DFT results

At the DFT-r2SCAN level, ordered BaSe<sub>1.5</sub>S<sub>0.5</sub> (P1) shows an index of refraction (polarization at polar angle 1° from z, azimuth 135° from x) of 2.090, an index of refraction (polarization at polar angle 89° from z, azimuth −15° from x) of 2.249 and an index of refraction (polarization at polar angle 89° from z, azimuth −105° from x) of 2.971.
At the DFT-r2SCAN level, SrCl<sub>2</sub>O<sub>6</sub> (Fdd2) shows an index of refraction for a-polarized light of 1.608, a refractive index for polarisation parallel to the b-axis of 1.625 and a refractive index for light polarized along the c axis of 1.571.